First-principles data

B3LYP-D4/C-PCM gives the first intermediate in the aqueous cleavage of the Si-O bond of Si(OSiH3)(OH)2-OSiH3 (a cluster model of SiO2) by H3PO4 with H3O⁺ (3 further explicit waters, etchant at 1 mol/L, its parts already together, associative path; at this point: adduct) a Si–O_LG distance (LG: leaving group) of 1.676 Å.
B3LYP-D4/C-PCM predicts that the second activated complex formed as water breaks the Si–O bond of Si(OSiH3)(OH)2-OSiH3 (a cluster mimicking SiO2) with the help of HF in an aqueous medium (3 further explicit waters, etchant at 1 mol/L, associative path; at this point: 3 H transfers) has a Si–O_LG distance (LG: leaving group) of 1.658 Å and an abs(ν_imag) of 550 cm^-1.
B3LYP-D4/C-PCM predicts that the third transition state in the aqueous cleavage of the Si-O bond of Si(OH)3-OSiH3 (a cluster model of SiO2) by water (helped by acetic acid) (3 further explicit waters, etchant at 1 mol/L, associative path; at this point: H transfer) has a Si–O_LG distance (LG: leaving group) of 1.856 Å and an abs(ν_imag) of 550 cm^-1.
B3LYP-D4/C-PCM gives the first activated complex in the rupture of the Si–O linkage of Si(OSiH3)2(OH)-OSiH3 (cluster representing SiO2) by H2O with the participation of HF in the aqueous phase (3 further explicit waters, etchant at 1 mol/L, associative path; at this point: Si-O forms) a Si–O_LG distance (LG: leaving group) of 1.631 Å, an abs(ν_imag) of 105 cm^-1, a Si-O distance (forming bond) of 2.300 Å and an angle between the incoming and leaving groups at the reaction center of 81 degrees.
B3LYP-D4/C-PCM predicts that Si(OH)3–OAl(OH)2(H2O) in aqueous solution (before the bond indicated by the dash is attacked) has a Si–O_LG distance (LG: leaving group) of 1.600 Å.
B3LYP-D4/C-PCM gives TS1 for Si–O cleavage by HF in the SiO2 cluster model Si(OH)3-OSi(OH)3 in aqueous solution (3 further explicit waters, etchant at 1 mol/L, associative path; at this point: Si-F forms) a Si–O_LG distance (LG: leaving group) of 1.638 Å, an abs(ν_imag) of 195 cm^-1, a Si-F distance (forming bond) of 2.225 Å and an angle between the incoming and leaving groups at the reaction center of 86 degrees.
B3LYP-D4/C-PCM gives TS3 for Si–O bond cleavage in Si(OSiH3)3-OSiH3 (SiO2 cluster model) by aqueous HF2⁻ (3 further explicit waters, etchant at 1 mol/L, associative path; at this point: Si-O breaks) a Si–O_LG distance (LG: leaving group) of 2.214 Å and an abs(ν_imag) of 107 cm^-1.
B3LYP-D4/C-PCM predicts that the first transition state in the aqueous cleavage of the Si-O bond of Si(OSi(OH)3)2(OH)-OSi(OH)3 (a cluster model of SiO2) by HF with H3O⁺ (3 further explicit waters, etchant at 1 mol/L, its parts already together, associative path; at this point: Si-F forms and H transfer) has a Si–O_LG distance (LG: leaving group) of 1.634 Å, an abs(ν_imag) of 183 cm^-1, a Si-F distance (forming bond) of 2.115 Å and an angle between the incoming and leaving groups at the reaction center of 83 degrees.
B3LYP-D4/C-PCM gives the second intermediate in the aqueous cleavage of the Si-O bond of SiF-O at a corner of the cube Si8O12, whose other corners bear H (a cluster model of SiO2) by water (3 further explicit waters, in pure water, associative path; at this point: adduct) a Si–O_LG distance (LG: leaving group) of 1.658 Å.
B3LYP-D4/C-PCM gives the third intermediate in the aqueous cleavage of the Si-O bond of Si(OSiH3)F2-OSiH3 (a cluster model of SiO2) by acid hydrolysis with H3O⁺ (3 further explicit waters, etchant at 1 mol/L, associative path; at this point: adduct) a Si–O_LG distance (LG: leaving group) of 1.634 Å.
B3LYP-D4/C-PCM predicts that the second transition state in the aqueous cleavage of the Si-O bond of Si(NH2)(OH)2-OSiH3 (a cluster model of silicon oxynitride) by HF (3 further explicit waters, etchant at 1 mol/L, associative path; at this point: Si-O forms) has a Si–O_LG distance (LG: leaving group) of 1.713 Å, an abs(ν_imag) of 55 cm^-1, a Si-O distance (forming bond) of 3.065 Å and an angle between the incoming and leaving groups at the reaction center of 81 degrees.
B3LYP-D4/C-PCM gives the second transition state in the aqueous cleavage of the Si-O bond of Si(CH3)(OH)2-OSiH3 (a cluster model of a low-k organosilicate) by HCl (3 further explicit waters, etchant at 1 mol/L, its parts already together, associative path; at this point: Si-O breaks) a Si–O_LG distance (LG: leaving group) of 2.247 Å and an abs(ν_imag) of 131 cm^-1.
B3LYP-D4/C-PCM gives the third transition state in the aqueous cleavage of the Si-O bond of SiF3-OSi(OSiH3)3 (a cluster model of SiO2) by acid hydrolysis with H3O⁺ (3 further explicit waters, etchant at 1 mol/L, associative path; at this point: H transfer) a Si–O_LG distance (LG: leaving group) of 1.838 Å and an abs(ν_imag) of 192 cm^-1.
B3LYP-D4/C-PCM gives the second transition state for Si–O bond cleavage in the SiO2 cluster model Si(OH)3-OSiH3 by H3PO4 and H3O⁺ in aqueous solution (3 further explicit waters, etchant at 1 mol/L, its parts already together, associative path; at this point: H transfer) a Si–O_LG distance (LG: leaving group) of 1.799 Å and an abs(ν_imag) of 452 cm^-1.
B3LYP-D4/C-PCM gives the second transition state for Si–O bond cleavage in the SiO2 cluster model Si(OSiH3)2Cl-OSiH3 by HF and H3O⁺ in aqueous solution (3 further explicit waters, etchant at 1 mol/L, its parts already together, associative path; at this point: H transfer) a Si–O_LG distance (LG: leaving group) of 1.796 Å and an abs(ν_imag) of 465 cm^-1.
ωB97X-D3(BJ) gives the gas-phase reaction Si(CH3)3(N(CH3)2) + B(OH)(OSiH3)2 → Si(CH3)3(OB(OSiH3)2) + HN(CH3)2 (second reactant: a molecular model of boron's hydroxyl; surface modeled: silica) a newly formed Si–O bond distance in product 1 of 1.68 Å, a Si-O Mayer BO (bond formed, product 1) of 1.01, a Si Hirshfeld charge (reaction site, first product) of 0.46 e, an interatomic distance R(H-N) of the newly created bond in the second product of 1.01 Å and a MBO(H–N) for the new bond in the second product of 0.98.
B3LYP-D4/C-PCM predicts that the third intermediate in the aqueous cleavage of the Si-O bond of SiF3-OSi(CH3)3 (a cluster model of a silylated oxide or low-k film) by HF with H3O⁺ (3 further explicit waters, etchant at 1 mol/L, its parts already together, associative path; at this point: adduct) has a Si–O_LG distance (LG: leaving group) of 1.841 Å.
B3LYP-D4/C-PCM gives TS1 for Si–O cleavage by HF in the SiO2 cluster model Si(OH)3-OSiH3 in aqueous solution (3 further explicit waters, etchant at 1 mol/L, associative path; at this point: Si-F forms and 2 H transfers) a Si–O_LG distance (LG: leaving group) of 1.674 Å, an abs(ν_imag) of 139 cm^-1, a Si-F distance (forming bond) of 2.078 Å and an angle between the incoming and leaving groups at the reaction center of 179 degrees.
B3LYP-D4/C-PCM gives the third transition state in the aqueous cleavage of the Si-O bond of Si(OH)2F-OSiH3 (a cluster model of SiO2) by acid hydrolysis with H3O⁺ (4 further explicit waters, etchant at 1 mol/L, associative path; at this point: H transfer) a Si–O_LG distance (LG: leaving group) of 1.821 Å and an abs(ν_imag) of 568 cm^-1.
B3LYP-D4/C-PCM gives the second intermediate in the aqueous cleavage of the Si-O bond of SiF3-OSi(OH)F2 (a cluster model of SiO2) by F⁻ (3 further explicit waters, etchant at 1 mol/L, associative path; at this point: adduct) a Si–O_LG distance (LG: leaving group) of 1.754 Å.
B3LYP-D4/C-PCM predicts that the first transition state in the aqueous cleavage of the Si-O bond of Si(OH)3-OTi(OH)3 (a cluster model of a silicate of Ti) by HF2⁻ (3 further explicit waters, etchant at 1 mol/L, associative path; at this point: Si-F forms and H transfer) has a Si–O_LG distance (LG: leaving group) of 1.633 Å, an abs(ν_imag) of 189 cm^-1, a Si-F distance (forming bond) of 2.218 Å and an angle between the incoming and leaving groups at the reaction center of 85 degrees.
B3LYP-D4/C-PCM predicts that the second transition state in the aqueous cleavage of the Si-O bond of Si(OH)3-OGa(OH)2(H2O) (a cluster model of a silicate of Ga) by acid hydrolysis with H3O⁺ (3 further explicit waters, etchant at 1 mol/L, associative path; at this point: H transfer) has a Si–O_LG distance (LG: leaving group) of 1.734 Å and an abs(ν_imag) of 508 cm^-1.
B3LYP-D4/C-PCM gives the second transition state in the aqueous cleavage of the Si-O bond of SiH(SiH3)2-OH (a cluster model of silicon) by HF2⁻ (3 further explicit waters, etchant at 1 mol/L, associative path; at this point: Si-O breaks and 2 H transfers) a Si–O_LG distance (LG: leaving group) of 2.015 Å and an abs(ν_imag) of 747 cm^-1.
B3LYP-D4/C-PCM gives the third transition state in the aqueous cleavage of the Si-O bond of Si(OSiH3)2(NH2)-OSiH3 (a cluster model of silicon oxynitride) by HF (3 further explicit waters, etchant at 1 mol/L, associative path; at this point: 3 H transfers) a Si–O_LG distance (LG: leaving group) of 1.747 Å and an abs(ν_imag) of 558 cm^-1.
B3LYP-D4/C-PCM predicts that the second transition state in the aqueous cleavage of the Si-O bond of SiF3-OB(OH)2 (a cluster model of borosilicate glass) by HF2⁻ (3 further explicit waters, etchant at 1 mol/L, associative path; at this point: Si-O forms and H transfer) has a Si–O_LG distance (LG: leaving group) of 1.670 Å, an abs(ν_imag) of 89 cm^-1, a Si-O distance (forming bond) of 2.919 Å and an angle between the incoming and leaving groups at the reaction center of 74 degrees.
B3LYP-D4/C-PCM gives the first transition state in the aqueous cleavage of the Si-O bond of SiF3-OSi(OH)3 (a cluster model of SiO2) by HF with acetic acid (3 further explicit waters, etchant at 1 mol/L, its parts already together, associative path; at this point: Si-F forms and H transfer) a Si–O_LG distance (LG: leaving group) of 1.589 Å, an abs(ν_imag) of 194 cm^-1, a Si-F distance (forming bond) of 2.325 Å and an angle between the incoming and leaving groups at the reaction center of 83 degrees.
B3LYP-D4/C-PCM gives the second transition state in the aqueous cleavage of the Si-O bond of Si(OH)2(O⁻)-OSiH3 (a cluster model of SiO2 in an alkali) by HF2⁻ (3 further explicit waters, etchant at 1 mol/L, associative path; at this point: Si-O breaks) (remark: continuum solvation is poor at so high a charge) a Si–O_LG distance (LG: leaving group) of 2.354 Å and an abs(ν_imag) of 150 cm^-1.
B3LYP-D4/C-PCM predicts that the first activated complex formed when an aqueous NH2O⁻ ion breaks the silicon–oxygen bond of the SiO2 model compound Si(OH)2F-OSiH3 (3 further explicit waters, etchant at 1 mol/L, associative path; at this point: Si-O forms) has a Si–O_LG distance (LG: leaving group) of 1.643 Å, an abs(ν_imag) of 168 cm^-1, a Si-O distance (forming bond) of 2.334 Å and an angle between the incoming and leaving groups at the reaction center of 83 degrees.
B3LYP-D4/C-PCM predicts that the first transition state in the aqueous cleavage of the Si-O bond of Si(OSiH3)3-OSiH3 (a cluster model of SiO2) by acid hydrolysis with H3O⁺ (3 further explicit waters, etchant at 1 mol/L, associative path; at this point: Si-O forms) (remark: the vibrations don't confirm a saddle) has a Si–O_LG distance (LG: leaving group) of 1.739 Å, an abs(ν_imag) of 16 cm^-1, a Si-O distance (forming bond) of 2.113 Å and an angle between the incoming and leaving groups at the reaction center of 178 degrees.
B3LYP-D4/C-PCM gives the second intermediate in the aqueous cleavage of the Si-O bond of Si(OH)2-O in the ring Si(OH)2O(SiH2O)3 (a cluster model of SiO2) by acid hydrolysis with H3O⁺ (3 further explicit waters, etchant at 1 mol/L, associative path; at this point: adduct) a Si–O_LG distance (LG: leaving group) of 1.931 Å.
ωB97X-D3(BJ) predicts that gaseous SiF3O⁺ (triplet, cation of: trifluorosiloxy radical) has a Si–O interatomic distance of 1.949 Å, a Si(center)–F(ligand) distance of 1.535 Å, a F–Si–F interatomic angle of 118 degrees and an angle F-Si-O of 98 degrees.
ωB97X-D3(BJ) predicts that gaseous Si(O)HMe⁻ (doublet, anion of: hydrido(methyl)oxosilicon) has a Si–O interatomic distance of 1.568 Å, a Si(center)–H(ligand) distance of 1.537 Å, a Si–C interatomic distance of 1.921 Å, an angle C-Si-H of 102 degrees, an angle C-Si-O of 116 degrees and an angle H-Si-O of 116 degrees.